Computed values

[DFT (r2SCAN)] nitrogen vacancy near the interface of (11̄00)-oriented GaN with SiO₂, depth 1.7 Å in GaN from interface 1, 4 Ga nearest neighbours (remark: one site in one model; one charge is only metastable; includes a wider rearrangement of the stack; the same calculation in HSE06 missed its lab check): transition level above valence band of GaN (0/-1) = 2.39 eV, transition level above valence band of GaN (-1/-2) = 3.60 eV
[HISS] N dangling bond (backed by two Si) with Se in place of the N near the interface of Si₃N₄ on the polar faces of GaN, 5.4 Å into amorphous Si₃N₄ from interface 1 (Ga face, (0001), of GaN) (remark: one site in one model; a metastable level in HSE06; the defect moves or rebonds away from this site; the same calculation in HSE06 missed its lab check): transition level above valence band of GaN (+2/+1) = 2.35 eV
[HISS] a Ga vacancy near the interface of HfO2 on GaN(0001), 3.5 Å into the GaN from interface 1, the Ga face, (0001), of GaN against HfO2, at a site bonded to 4 N (remark: one site in one model; a metastable level in HSE06; includes a wider rearrangement of the stack; a broken-symmetry spin state; the same calculation in HSE06 missed its lab check): transition level above valence band of GaN (+1/0) = 1.77 eV
[HISS] oxygen vacancy near the interface of (0001)-oriented GaN with Al₂SiO₅, 3.3 Å into amorphous Al₂SiO₅ from interface 2 (N face, (0001̄), of GaN against Al₂SiO₅), site bonded to 1 Al + 1 Si (remark: one site in one model; a metastable level in HSE06; a nearby site is lower; a lower state of another sort isn't counted; includes a wider rearrangement of the stack; a lower structure may be missing; the same calculation in HSE06 missed its lab check): transition level above valence band of GaN (+2/+1) = 3.87 eV
[HISS] oxygen vacancy near the interface of (0001)-oriented GaN with Al₂O₃, 1.1 Å into amorphous Al₂O₃ from interface 1 (Ga face, (0001), of GaN) (remark: one site in one model; includes a wider rearrangement of the stack; a lower structure may be missing; the same calculation in HSE06 missed its lab check): transition level above valence band of GaN (+2/0) = 3.02 eV